| Formula | Theory | Remark | Computed Tauc gap energy E_T [eV] | n at 633 nm |
|---|---|---|---|---|
| amorphous silicon aluminum oxynitride (Al/(Si+Al) = 0.27, N/(N+O) = 0.43) | r2SCAN with HSE06's shift | a learned potential made the glass | 5.447 | 1.774 |